Calculated properties

DFT (PBEsol) predicts that a neutral Ba vacancy defect (Vac_Ba) (14-fold site) in Al5Ba4GaSr (#187) (33-atom cell) has an average DOS within approximately ±0.4 eV of the Fermi level of 0.734 states/eV per atom. SOGGA gives Y at the La position (Y_La) in InLa2Rh2 (#127) (1 in 12) (remark: doubtful: it includes the strain energy of another functional's geometry) a ΔE_sub of -0.09 eV. HISS predicts that the (100) surface of Cs4O4Ru (#87) (4.3 Å film) (remark: not the ground state) has an ionisation energy of 3.18 eV. DFT (r2SCAN) predicts that a neutral In vacancy defect (Vac_In) (site 1 of 2) in In2S3 (#70) (40-atom cell) has an average nearest-neighbor outward relaxation at the defect site of -0.061 Å and a largest displacement magnitude among host-lattice atoms of 0.268 Å. HISS predicts that the (001) surface of Ge6TaZr2 (#21) (20.8 Å film) has a work function φ of 3.71 eV. DFT (LDA) gives AgBiSn (#107) an average DOS within approximately ±0.2 eV of the Fermi level of 0.418 states/eV per atom and an average v_F of 8.879 10⁵ m/s. hybrid DFT (HSE06) gives Ga substituting for C in 3R beta-CuCNS (R3m) (1 in 8) a ΔE_sub of 2.15 eV. DFT (PBEsol) gives BrI3K2Te (#42) a cell volume per atom of 40.9 Å3/atom. DFT (PBEsol) gives the (11-20) surface of BiCl6CsPb (#149) (7.3 Å film) a surface energy of 0.11 J/m². DFT (PBEsol) gives Al4Ni3Pt (#139) an average DOS within approximately ±0.4 eV of the Fermi level of 0.439 states/eV per atom. DFT (PBEsol) predicts that neutral Ar in an interstitial position (Ar_i) in AlC2GeNb4 (#187) (32-atom cell) has an average DOS within approximately ±0.4 eV of the Fermi level of 0.436 states/eV per atom. hybrid DFT (HSE06) predicts that Mn at the Mg position (Mn_Mg) in D019 Mg3Y (1 in 18) has a ΔE_sub of 0.28 eV.